Simulation summary

crystal & case & method & remark & result \\
\hline
bare Ru(0001) & reaction [C4H7O]* + Ru(chd)(CO)3 → [C4H7O]Ru(chd)(CO)2* + CO (Ru(chd)(CO)3 = tricarbonyl(1,3-cyclohexadiene)ruthenium) at a full inhibitor layer of butanal (bound by butanal → C4H7O* + ½ H2; 3.8 per nm²), less one molecule per cell,, 1.57 nm² cell, gas at 10 Pa & transition-state theory on r2SCAN+rVV10 & not checked against measurements; from a constrained structure, not a true saddle; the top may be a constrained point on the way into the layer; with estimated vibrations & log10 of the prefactor of the reaction from the adsorbed state in s⁻¹ (250 °C) 14.9; log10 of the rate constant of the reaction from the adsorbed state in s⁻¹ (250 °C) 6.9 \\
dried amorphous SiO2, with strained, exposed Si and 1.4 free OH per nm² & reaction PH3 → PH2* + H* (opening one of the surface's Si-O bonds), 1.45 nm² cell, gas at 10 Pa & transition-state theory on r2SCAN+rVV10 & this method missed its lab check on sticking probabilities; one patch of a glass that a learned potential made; the slab has a lower form; with estimated vibrations & log10 of the prefactor of the reaction from the adsorbed state in s⁻¹ (250 °C) 11.4; log10 of the rate constant of the reaction from the adsorbed state in s⁻¹ (250 °C) 2.7 \\
amorphous Si3N4 with 4.3 NH2 and 4.3 NH per nm² & reaction [C4H7O2]* + HfCl4 → Cl* + [C4H7O2]HfCl3 at a full inhibitor layer of butanoic acid (bound by nPrCOOH + NH2* → C4H7O2* + NH3; 4.3 per nm²), less one molecule per cell,, 1.16 nm² cell, gas at 10 Pa & transition-state theory on r2SCAN+rVV10 & not checked against measurements; an unconfirmed saddle; its edge-sharing tetrahedra may be unusually reactive; one patch of a glass that a learned potential made; the slab has a lower form; with estimated vibrations & log10 of the prefactor of the reaction from the adsorbed state in s⁻¹ (250 °C) 13.1; log10 of the rate constant of the reaction from the adsorbed state in s⁻¹ (250 °C) -6.5 \\
clean TiN(100) surface & reaction [C5H4N]* + Ru(tmm)(CO)3 → [C5H4N]Ru(tmm)(CO)2* + CO (Ru(tmm)(CO)3 = tricarbonyl(trimethylenemethane)ruthenium) at a full inhibitor layer of pyridine (bound by pyridine → C5H4N* + ½ H2; 4.5 per nm²), less one molecule per cell,, in-plane cell area 1.78 nm², pressure of the gas 10 Pa & transition-state theory on r2SCAN+rVV10 & not checked against measurements; from a constrained structure, not a true saddle; with estimated vibrations & log10 of the prefactor of the reaction from the adsorbed state in s⁻¹ (250 °C) 11.3; log10 of the rate constant of the reaction from the adsorbed state in s⁻¹ (250 °C) -33.5 \\
clean tungsten (110) surface & reaction [C4H10N]* + Hf(NMe2)4 → NMe2* + [C4H10N]Hf(NMe2)3 (Hf(NMe2)4 = tetrakis(dimethylamido)hafnium) at a full inhibitor layer of butylamine (bound by BuNH2 → C4H10N* + ½ H2; 6.1 per nm²), in-plane cell area 1.48 nm², pressure of the gas 10 Pa & transition-state theory on r2SCAN+rVV10 & not checked against measurements; an inhibitor lifts off the surface, over an unknown barrier; from a constrained structure, not a true saddle; with estimated vibrations & log10 of the prefactor of the reaction from the adsorbed state in s⁻¹ (250 °C) 8.5; log10 of the rate constant of the reaction from the adsorbed state in s⁻¹ (250 °C) -62.8 \\
amorphous HfO$_{2}$ with 6.7 OH/nm² & reaction O-H* + Hf(OtBu)4 → O-Hf(OtBu)3* + tBuOH (Hf(OtBu)4 = tetrakis(tert-butoxo)hafnium) at a full inhibitor layer of acetylacetone (enol) (bound by Hacac + OH* → C5H7O2* + H2O; 3.3 per nm²), in-plane cell area 1.19 nm², pressure of the gas 10 Pa & transition-state theory on r2SCAN+rVV10 & not checked against measurements; crowded by its periodic images; from a constrained structure, not a true saddle; one patch of a glass that a learned potential made; with estimated vibrations & log10 of the prefactor of the reaction from the adsorbed state in s⁻¹ (250 °C) 8.8; log10 of the rate constant of the reaction from the adsorbed state in s⁻¹ (250 °C) -30.1 \\
clean copper (111) surface & reaction MoCp2H2 → C10H11Mo* + H* (by C-H scission; MoCp2H2 = bis(cyclopentadienyl)dihydridomolybdenum), in-plane cell area 0.88 nm², pressure of the gas 10 Pa & transition-state theory on r2SCAN+rVV10 & this method missed its lab check on sticking probabilities; with estimated vibrations & log10 of the prefactor of the reaction from the adsorbed state in s⁻¹ (250 °C) 12.6; log10 of the rate constant of the reaction from the adsorbed state in s⁻¹ (250 °C) 7.2 \\
amorphous Al$_{2}$O$_{3}$ with 7.2 OH/nm² & reaction O-H* + MoOCl4 → O-MoOCl3* + HCl at a full inhibitor layer of ethanol (bound by EtOH + OH* → C2H5O* + H2O; 5.4 per nm²), in-plane cell area 1.11 nm², pressure of the gas 10 Pa & transition-state theory on r2SCAN+rVV10 & not checked against measurements; an unconfirmed saddle; one patch of a glass that a learned potential made; the slab has a lower form; with estimated vibrations & log10 of the prefactor of the reaction from the adsorbed state in s⁻¹ (400 °C) 12.8; log10 of the rate constant of the reaction from the adsorbed state in s⁻¹ (400 °C) 10.3 \\